DFT results

InGaZnO4 in the amorphous phase, O atom (bonded to 1 Ga and 2 Zn; to 1 In, 1 Ga and 1 Zn without the defect; 1.90 Å from the defect) at interstitial H (charge -1; as a hydroxyl; nearest metals Ga at 2.4 Å, Zn at 2.6 Å, In at 2.8 Å, Ga at 3.1 Å and Zn at 3.3 Å) by r2SCAN meta-GGA (remark: not checked against measurements; a learned potential made the glass; metals trap two of the electrons, and in HSE06 such forms are almost never as stable as charge +1; includes a lasting rearrangement of the glass; without the cell's charged background, about 0.2 eV higher per unit of positive charge; with the core hole its sign may differ) -> O 1s binding energy shift without final-state effects, relative to the O average in the defect-free film 0.29 eV, initial-state O 1s core-level shift (CLS) from the same atom's binding energy in the pristine structure 0.23 eV